Computed values

Y2CuTe3Cl (No. 156) by r2SCAN+rVV10 => atomic volume 29.3 Å³/atom
Na2Pd3S4 (No. 71) by r2SCAN => net spin moment 0.00 μB/atom
CrCl3 (R-3) by PBE => maximum atomic magnetic moment μ_max 2.66 μB, volume magnetization μ_0M 0.33 T, energy of the lowest non-ferromagnetic order relative to the ferromagnetic state 0.0 meV per magnetic atom; vs experiment: CrCl3 (phase not stated): saturation magnetisation = 0.388 T (1.5 K); CrCl3 (vacancy-ordered CdCl2 type): ordered moment = 3 μB (for Cr)
Na3LuO3 (No. 194) by r2SCAN => mass per unit volume 4.73 g cm⁻³, E_hull (compound itself excluded from the hull) 159 meV per atom, cohesive energy 4.47 eV/atom
Mn3Fe (P63/mmc) by PBE => net spin moment 0.00 μB/atom
VIr8 (I4/mmm) by PBE => net spin moment 0.00 μB/atom
RbNbMoO4 (Pm), no spin by r2SCAN+rVV10 => atomic volume 14.4 Å³/atom
K6TiTe4 (No. 137) by r2SCAN (remark: the magnetic order is undecided) => net spin moment 0.18 μB/atom
Rb2MoCl4 (No. 123) by r2SCAN+U+rVV10 => ΔH_f -1.75 eV/atom
H2SiO (No. 11) by r2SCAN => mass per unit volume 1.38 g cm⁻³, E_hull (compound itself excluded from the hull) 74 meV per atom, cohesive energy 4.11 eV/atom
Ti3O2 (Amm2) by r2SCAN => ΔH_f -2.26 eV/atom
CsAuBr4 (No. 14) by r2SCAN+rVV10 => mass per unit volume 5.12 g cm⁻³, E_hull (compound itself excluded from the hull) -11 meV per atom, cohesive energy 2.64 eV/atom
Y4CoNi3Sb4 (P-43m) by PBEsol => atomic volume 20.6 Å³/atom
nickel trifluoride (No. 148) by r2SCAN+U => E_AFM − E_FM at the same geometry 10.8 meV per magnetic atom, Δ(E_↑↓ − E_↑↑) per 1% increase in cell volume 0.41 meV per magnetic atom, excess volume ΔV/V of the FM configuration over the antiparallel configuration 0.14 %, FM/AFM ratio of local magnetic moment magnitudes 1.06
KCaAs (P63/mmc) by r2SCAN+rVV10 => mass per unit volume 3.21 g cm⁻³, E_hull (compound itself excluded from the hull) 77 meV per atom, cohesive energy 3.02 eV/atom
LuMgGaO4 (R3m) by r2SCAN => mass per unit volume 6.63 g cm⁻³, E_hull (compound itself excluded from the hull) 37 meV per atom, cohesive energy 5.85 eV/atom
Na3Sc3C2Cl4 (P-3m1) by r2SCAN => atomic volume 17.4 Å³/atom
HfSe2S (P21/m), gap: HSE06, wavelength: 589, thickness: 500 by r2SCAN+rVV10 with independent particles and HSE06's gap, at long wavelengths => static refractive index in the independent-particle approximation 3.08, zero-frequency birefringence at the independent-particle level 0.915
PdIn3 (No. 63) by r2SCAN => net spin moment 0.00 μB/atom
Cs2TiI4Cl2 (I4/mmm) by r2SCAN+rVV10 => mass per unit volume 4.32 g cm⁻³, E_hull (compound itself excluded from the hull) 17 meV per atom, cohesive energy 3.27 eV/atom
Dy2YO4I (No. 63) by PBE (remark: 4f levels left out) => calculated energy gap 4.28 eV
LiPdTe (P4/nmm) by r2SCAN+rVV10 => ΔH_f -0.67 eV/atom
strontium hexafluorosilicate (No. 36), start: r²SCAN by G₀W₀@r2SCAN => lowest direct E_g^QP (G0W0 from r2SCAN) 12.81 eV, ΔE_g (direct minus fundamental, G0W0 from r²SCAN) 0.00 eV
TaOs2 (No. 139) by PBE => ΔH_f -0.10 eV/atom